Task: estimate the r2SCAN result for SrCd6ZnAg3 (Amm2).
Answer: volumetric mass density 7.886 g/cc, mean NN distance 2.825 Å, cell parameter a 4.557 Å, b 7.938 Å, unit-cell edge length c 13.40 Å and average bond length from Zn to its 8 closest atoms 2.839 Å

Q: What does PBEsol give for NbV3O10 (P1) (remark: doubtful: it relaxed to a cell whose proportions differ from the given one's by over 8%)?
A: The harmonic average of the effective mass of holes over crystal directions is 2.189 m₀ and the enthalpy of mixing ΔH_mix from the C2/m end members Nb2O5 and V2O5 is 21.71 meV/atom.